Calculations on LaSbSe [P4/nmm, tetragonal] (face: (1 0 0)) with r2SCAN+rVV10 yield a surface energy of the most stable (100) termination of 0.92 J/m^2.